Computed values

Task: estimate the r²SCAN+rVV10 result for orthorhombic MgSiTeO$_{5}$ (space group Cmcm, orthorhombic).
Answer: volume 13 Å³ per atom

Q: What does r²SCAN+rVV10 give for AgSn2Bi3 (space group P-3m1)?
A: The formation energy is 0.1 eV per atom.

Task: estimate the r2SCAN result for orthorhombic V$_{5}$B$_{6}$ (space group Cmmm, orthorhombic).
Answer: shear modulus 249 GPa and Young's modulus 582 GPa

Q: What does HSE06 give for rhombohedral FeV(BO$_{3}$)$_{2}$ (space group R$\bar{3}$, rhombohedral)?
A: The net magnetic moment is 0.3 μB per atom.

Task: estimate the PBEsol result for a (10$\bar{1}$2)-oriented surface of hexagonal Ti$_{3}$V$_{2}$N$_{5}$ (space group P6$_{3}$/mmc, hexagonal).
Answer: work function 3.9 eV

Task: estimate the PBEsol result for orthorhombic BaLaTiNbO$_{6}$ (space group Fdd2, orthorhombic).
Answer: net magnetic moment 0.0 μB per atom

Q: What does r2SCAN give for Li8O(SO4)3 (space group Fm-3c)?
A: The net magnetic moment is 0.0 μB per atom.

Task: estimate the r²SCAN+U+rVV10 result for orthorhombic ScSiF$_{7}$ (space group Imma, orthorhombic).
Answer: theoretical band gap 6.2 eV

Task: estimate the r²SCAN+rVV10 result for triclinic CuWF$_{8}$ (space group P$\bar{1}$, triclinic).
Answer: formation energy -2.5 eV per atom

Q: What does r2SCAN give for the (100) surface of Li23Mg6V3N16 (space group I-43m)?
A: The surface energy is 0.9 J/m².

Q: What does r²SCAN+rVV10 give for monoclinic Cs$_{2}$ErInBr$_{6}$ (space group P2$_{1}$/c, monoclinic)?
A: The volume is 39 Å³ per atom.

Task: estimate the r2SCAN result for Ga3Al2N5 (space group P-6m2).
Answer: volume 12 Å³ per atom